First-principles data

Lu4Zr3O12 (P-1) by r2SCAN, of the electrons alone, at long wavelengths → refractive index anisotropy (Δn) 0.054, refractive index n 2.070